Crystal & Symmetry & Theory & Result \\
\hline
Y$_{6}$InGa$_{2}$ & #71 & r2SCAN meta-GGA & enthalpy of formation -0.5 eV/atom \\
Al$_{2}$GeO$_{4}$(OH)$_{2}$ & #15 & r2SCAN meta-GGA & hole effective mass along the b axis 8.9 mₑ; m$_{h}$ at 19° to [100] 9.3 mₑ; m* of holes at 19° from the normal to (001) 14 mₑ \\